Simulation summary

Compound; Space group; Method; Result
triclinic Cu2TiV3P6O24; P1; r2SCAN+U; "Cu 3d orbital occupancy per atom 9.5; normalized first moment of the occupied Cu 3d projected density of states about E_F -1.57 eV; Ti 3d orbital occupancy per atom 1.9; normalized first moment of the occupied Ti 3d projected density of states about E_F -5.91 eV; V 3d orbital occupancy per atom 2.9; normalized first moment of the occupied V 3d projected density of states about E_F -3.91 eV"
triclinic RuKH2Cl8; P-1; r2SCAN+rVV10; "Cl 3p orbital occupancy per atom 5.3; centroid of the occupied Cl 3p PDOS (E_VBM = 0) -1.71 eV"